{"compound": "Ge7SiC4", "space_group": "P3m1", "system": "neutral C vacancy (site 4 of 4), 36-atom cell, from the pure elements", "method": "r2SCAN meta-GGA", "defect formation energy [eV]": 0.93}
{"compound": "orthorhombic YZr5Zn6", "space_group": "Immm", "system": "neutral Zn vacancy (next to 1 Y, 6 Zn and 7 Zr), 24-atom cell, from the pure elements", "method": "r2SCAN+SOC", "remark": "doubtful: it includes the strain energy of another functional's geometry", "defect formation energy [eV]": 1.90}